Calculated properties

[HSE06+D3(BJ)//r²SCAN+rVV10] Rh_6 supported on α-cristobalite SiO2(101) at a surface NH2 coverage of 4.9 nm⁻², lowest-energy structure found, unreacted with the surface (remark: the same calculation in r2SCAN+rVV10 missed its lab check; may include a change of the surface itself; the surface is metastable, as it has a lower form): average adatom–adatom binding energy per atom of the cluster, isolated-adatom reference (positive = attractive) = 0.69 eV, per-atom atomisation energy of the adsorbed cluster into gas-phase atoms, leaving the clean slab = 2.70 eV
[r²SCAN+rVV10] Sb_3/1T-SnS2 (monolayer), lowest-energy structure found, unreacted with the surface (remark: this method missed its lab check): average adatom–adatom binding energy per atom of the cluster, isolated-adatom reference (positive = attractive) = 1.28 eV, ΔE for detaching one adatom to infinite separation on the surface = 2.38 eV, per-atom atomisation energy of the adsorbed cluster into gas-phase atoms, leaving the clean slab = 2.08 eV
[HSE06+D3(BJ)//r²SCAN+rVV10] 2-atom Rh cluster on clean Ge(100), p(2×2) asymmetric-dimer reconstruction, lowest-energy structure found, surface reactions included (remark: the same calculation in r2SCAN+rVV10 missed its lab check; an atom lies within the surface; the lowest form lies wholly beneath the top layer; it reacts with the surface, and a lower structure may well be missing): average adatom–adatom binding energy per atom of the cluster, isolated-adatom reference (positive = attractive) = -0.21 eV
[RPBE] 2-atom Zn cluster on bare C54 TiSi2, (001) face, lowest-energy structure found, surface reactions included (remark: the same calculation in r2SCAN+rVV10 missed its lab check; may include a change of the surface itself; it reacts with the surface, and a lower structure may well be missing; the thin slab distorts; the surface is metastable, as it has a lower form): average adatom–adatom binding energy per atom of the cluster, isolated-adatom reference (positive = attractive) = -0.33 eV
[RPBE] ZrN(100)-supported Fe_4 cluster (bare support), lowest-energy structure found, unreacted with the surface (remark: the same calculation in r2SCAN+rVV10 missed its lab check; its magnetic state differs between methods): average adatom–adatom binding energy per atom of the cluster, isolated-adatom reference (positive = attractive) = 0.60 eV, ΔE for detaching one adatom to infinite separation on the surface = 1.17 eV, ΔE per atom relative to bulk metal = 1.32 eV, per-atom atomisation energy of the adsorbed cluster into gas-phase atoms, leaving the clean slab = 2.95 eV, E_2 + E_2 − EN (adsorbed clusters, N the total number of atoms) = 1.06 eV
[PBEsol] a 6-atom Pd cluster on bare cubic TaN(100), distorted, lowest form found, unreacted with the surface (remark: the same calculation in r2SCAN+rVV10 missed its lab check; rests on an intact structure that is metastable against reacting with the surface; a soft, vacancy-free slab, unlike the real crystal): average adatom–adatom binding energy per atom of the cluster, isolated-adatom reference (positive = attractive) = 0.60 eV, ΔE for detaching one adatom to infinite separation on the surface = 0.91 eV, ΔE per atom relative to bulk metal = 0.50 eV, per-atom atomisation energy of the adsorbed cluster into gas-phase atoms, leaving the clean slab = 3.95 eV, E_4 + E_2 − EN (adsorbed clusters, N the total number of atoms) = 1.13 eV, E_3 + E_3 − EN (adsorbed clusters, N the total number of atoms) = 1.39 eV
[r²SCAN+rVV10] Mn5/Cu(100), lowest-energy structure found, unreacted with the surface (remark: this method missed its lab check): average adatom–adatom binding energy per atom of the cluster, isolated-adatom reference (positive = attractive) = 0.28 eV, ΔE for detaching one adatom to infinite separation on the surface = 0.39 eV, per-atom atomisation energy of the adsorbed cluster into gas-phase atoms, leaving the clean slab = 3.11 eV, E_3 + E_2 − EN (adsorbed clusters, N the total number of atoms) = 0.53 eV
[RPBE] Mg2/Co(0001), lowest-energy structure found, unreacted with the surface (remark: the same calculation in r2SCAN+rVV10 missed its lab check): average adatom–adatom binding energy per atom of the cluster, isolated-adatom reference (positive = attractive) = 0.00 eV, ΔE for detaching one adatom to infinite separation on the surface = 0.01 eV, ΔE per atom relative to bulk metal = -0.24 eV, per-atom atomisation energy of the adsorbed cluster into gas-phase atoms, leaving the clean slab = 1.58 eV
[PBEsol] Ru_3 on hydroxylated m-HfO2(-111) (2.3 terminal and 2.3 bridging OH groups per nm²), lowest-energy structure found, unreacted with the surface (remark: the same calculation in r2SCAN+rVV10 missed its lab check; the intact adatom is only metastable; rests on an intact structure that is metastable against reacting with the surface): average adatom–adatom binding energy per atom of the cluster, isolated-adatom reference (positive = attractive) = 0.98 eV, ΔE for detaching one adatom to infinite separation on the surface = 1.57 eV
[PBEsol] GaAs(110)-supported Sb_5 cluster (bare support), lowest-energy structure found, unreacted with the surface (remark: the same calculation in r2SCAN+rVV10 missed its lab check): average adatom–adatom binding energy per atom of the cluster, isolated-adatom reference (positive = attractive) = 0.79 eV, ΔE for detaching one adatom to infinite separation on the surface = 0.54 eV, per-atom atomisation energy of the adsorbed cluster into gas-phase atoms, leaving the clean slab = 3.01 eV, E_3 + E_2 − EN (adsorbed clusters, N the total number of atoms) = 1.41 eV
[r²SCAN+rVV10] Co5 cluster adsorbed on clean alpha-MoO3(010), lowest-energy structure found, unreacted with the surface (remark: this method missed its lab check; an atom lies within the surface; includes the cost of raising sunken adatoms to the surface; the flat form isn't level): average adatom–adatom binding energy per atom of the cluster, isolated-adatom reference (positive = attractive) = -0.60 eV
[rev-vdW-DF2] a 5-atom Nb cluster on β-Si3N4(10-10) with 4.5 NH2 and 4.5 NH per nm², lowest form found, unreacted with the surface (remark: the same calculation in r2SCAN+rVV10 missed its lab check; rests on an intact structure that is metastable against reacting with the surface): average adatom–adatom binding energy per atom of the cluster, isolated-adatom reference (positive = attractive) = 3.01 eV, ΔE per atom relative to bulk metal = 2.51 eV, E_3 + E_2 − EN (adsorbed clusters, N the total number of atoms) = 4.03 eV
[r²SCAN+rVV10] a 5-atom Au cluster on Mo(110), with half a layer of O in threefold hollows (2×1), lowest form found, unreacted with the surface (remark: this method missed its lab check; a larger cell may hold a lower, longer shape): average adatom–adatom binding energy per atom of the cluster, isolated-adatom reference (positive = attractive) = -0.04 eV, ΔE for detaching one adatom to infinite separation on the surface = -0.27 eV, ΔE per atom relative to bulk metal = 0.53 eV, per-atom atomisation energy of the adsorbed cluster into gas-phase atoms, leaving the clean slab = 3.29 eV, E_3 + E_2 − EN (adsorbed clusters, N the total number of atoms) = -0.95 eV
[r²SCAN+rVV10] a 6-atom Re cluster on bare MgO(100), lowest form found, unreacted with the surface (remark: this method missed its lab check): average adatom–adatom binding energy per atom of the cluster, isolated-adatom reference (positive = attractive) = 3.64 eV, ΔE for detaching one adatom to infinite separation on the surface = 5.70 eV, ΔE per atom relative to bulk metal = 3.18 eV, per-atom atomisation energy of the adsorbed cluster into gas-phase atoms, leaving the clean slab = 4.78 eV, E_4 + E_2 − EN (adsorbed clusters, N the total number of atoms) = 6.69 eV, E_3 + E_3 − EN (adsorbed clusters, N the total number of atoms) = 8.09 eV
[HSE06+D3(BJ)//r²SCAN+rVV10] Mg4/4H-SiC(0001):H (one H on each top-layer Si), lowest-energy structure found, unreacted with the surface (remark: the same calculation in r2SCAN+rVV10 missed its lab check; a larger cell may hold a lower, longer shape): average adatom–adatom binding energy per atom of the cluster, isolated-adatom reference (positive = attractive) = 0.25 eV, per-atom atomisation energy of the adsorbed cluster into gas-phase atoms, leaving the clean slab = 0.51 eV, E_2 + E_2 − EN (adsorbed clusters, N the total number of atoms) = 0.56 eV
[PBEsol] Mn_3 on clean W-terminated WC(0001), lowest-energy structure found, unreacted with the surface (remark: the same calculation in r2SCAN+rVV10 missed its lab check): average adatom–adatom binding energy per atom of the cluster, isolated-adatom reference (positive = attractive) = 0.34 eV, ΔE for detaching one adatom to infinite separation on the surface = 0.80 eV, per-atom atomisation energy of the adsorbed cluster into gas-phase atoms, leaving the clean slab = 3.83 eV
[HSE06+D3(BJ)//r²SCAN+rVV10] 6-atom Sb cluster on clean Si(100), p(2×2) asymmetric-dimer reconstruction, lowest-energy structure found, unreacted with the surface (remark: the same calculation in r2SCAN+rVV10 missed its lab check; the intact adatom is only metastable): average adatom–adatom binding energy per atom of the cluster, isolated-adatom reference (positive = attractive) = 0.68 eV
[PBEsol] 5-atom Zn cluster on TiN(111) terminated by a complete NH layer at the positions of the next N layer, lowest-energy structure found, unreacted with the surface (remark: the same calculation in r2SCAN+rVV10 missed its lab check; an idealized termination): average adatom–adatom binding energy per atom of the cluster, isolated-adatom reference (positive = attractive) = 0.47 eV, ΔE for detaching one adatom to infinite separation on the surface = 0.68 eV, ΔE per atom relative to bulk metal = 0.98 eV, per-atom atomisation energy of the adsorbed cluster into gas-phase atoms, leaving the clean slab = 0.60 eV
[HSE06+D3(BJ)//r²SCAN+rVV10] Fe_2 adsorbed on pristine rutile TiO2(110), lowest-energy structure found, unreacted with the surface (remark: the same calculation in r2SCAN+rVV10 missed its lab check; the program warned about an electronic state; depends on the slab's thickness): average adatom–adatom binding energy per atom of the cluster, isolated-adatom reference (positive = attractive) = 0.45 eV, ΔE for detaching one adatom to infinite separation on the surface = 0.90 eV
[PBEsol] TaC(100)-supported Zn_2 cluster (bare support), lowest-energy structure found, unreacted with the surface (remark: the same calculation in r2SCAN+rVV10 missed its lab check): average adatom–adatom binding energy per atom of the cluster, isolated-adatom reference (positive = attractive) = 0.30 eV, ΔE for detaching one adatom to infinite separation on the surface = 0.61 eV, ΔE per atom relative to bulk metal = 0.62 eV, per-atom atomisation energy of the adsorbed cluster into gas-phase atoms, leaving the clean slab = 0.96 eV
[PBEsol] a 5-atom Zn cluster on a free monolayer of MoS2, with one top S in 16 missing, lowest form found, unreacted with the surface (remark: the same calculation in r2SCAN+rVV10 missed its lab check; each separated part has a vacancy of its own): average adatom–adatom binding energy per atom of the cluster, isolated-adatom reference (positive = attractive) = -0.07 eV, ΔE for detaching one adatom to infinite separation on the surface = 0.18 eV, E_3 + E_2 − EN (adsorbed clusters, N the total number of atoms) = -0.15 eV